DFT results

We ran DD-r2SCAN on the H<sub>i</sub>–V<sub>Ga</sub> pair in monoclinic gallium(III) oxide (Ga site, CN = 4 (O), d<sub>avg</sub> = 1.84 Å, M = 1 μB (q = -1), 0 μB (q = -2), metastable at q = -1) (remark: the host also self-traps holes; such barriers missed their lab check, and real ones can be far lower) and found that its Marcus barrier for hole capture in charge state -2 is 0.15 eV.

We ran hybrid DFT (HSE06) on the H<sub>i</sub>–Si<sub>Al</sub> pair in α-aluminum oxide in R-3c (total magnetic moment 0 μB for q = +2 and 1 μB for q = +1) (remark: it has rearranged away from the named sites; one charge is never the lowest (negative U); the pair isn't bound at some charges; other motions may carry the capture; one vibration describes it poorly; from an extrapolated curve; such barriers missed their lab check, and real ones can be far lower) and found that its Marcus barrier for hole capture in charge state +1 is 0.13 eV.

We ran DD-r2SCAN on a C<sub>O</sub> center in polar orthorhombic hafnia in Pca2<sub>1</sub> (O site, CN = 4 (Hf), d<sub>avg</sub> = 2.18 Å, M = 0 μB (q = +4), 1 μB (q = +3), metastable at q = +4) (remark: it has rearranged away from the named sites; such barriers missed their lab check, and real ones can be far lower) and found that its Marcus electron-capture barrier, q = +4 is 1.04 eV, its classical thermal barrier for hole capture from the 1D configuration-coordinate model, starting charge state +3 is 0.27 eV and its Marcus barrier for hole capture in charge state +3 is 0.21 eV.

We ran DFT (r2SCAN) on a Fe<sub>Si</sub> center in 3C-silicon carbide (total magnetic moment 3 μB for q = +1 and 4 μB for q = 0) (remark: a lower electronic state was found; such barriers missed their lab check, and real ones can be far lower) and found that its Marcus electron-capture barrier, q = +1 is 0.78 eV and its Marcus barrier for hole capture in charge state 0 is 0.04 eV.

When the V<sub>In</sub>–Ga<sub>In</sub> pair in bixbyite indium(III) oxide in Ia-3 (6-fold O-coordinated In site (mean distance 2.18 Å) and 6-fold O-coordinated In site (mean distance 2.19 Å), total magnetic moment 1 μB for q = -2 and 0 μB for q = -3, metastable configuration for q = -2) is calculated with DD-r2SCAN (remark: one charge is never the lowest (negative U); the host also self-traps holes; such barriers missed their lab check, and real ones can be far lower), the Marcus barrier for hole capture in charge state -3 is 0.26 eV.

When a N<sub>i</sub> center in ordered Hf<sub>0.5</sub>Zr<sub>0.5</sub>O<sub>2</sub> in Pc (total spin moment of 0 μB in the +3 charge state and 1 μB in the +2 charge state, with a metastable structure in the +3 charge state) is calculated with hybrid DFT (HSE06) (remark: other motions may carry the capture; such barriers missed their lab check, and real ones can be far lower), the Marcus electron-capture barrier, q = +3 is 1.60 eV.

We ran HISS on a N<sub>O</sub> center in monoclinic zirconium dioxide in P2<sub>1</sub>/c (3-coordinate O site, mean O–Zr bond length 2.09 Å, spin-only moments 0 μB (charge +5) and 1 μB (charge +4)) (remark: it has rearranged away from the named sites; an unsure charge correction; such barriers missed their lab check, and real ones can be far lower) and found that its Marcus electron-capture barrier, q = +5 is 1.88 eV.

We ran DD-r2SCAN on the Te<sub>Si</sub>–Sn<sub>Si</sub> pair in diamond cubic silicon in Fd-3m (total magnetic moment 0 μB for q = +2 and 1 μB for q = +1) (remark: other motions may carry the capture; such barriers missed their lab check, and real ones can be far lower) and found that its Marcus electron-capture barrier, q = +2 is 1.06 eV.

We ran DD-r2SCAN on C on Si's site next to a vacancy of O in α-quartz SiO2 in P3221 (net spin 1 μB at charge +1 and 0 μB at charge 0, in a metastable form at charge +1) (remark: one charge is never the lowest (negative U); one vibration describes it poorly; such barriers missed their lab check, and real ones can be far lower) and found that its Marcus barrier for hole capture in charge state 0 is 0.17 eV.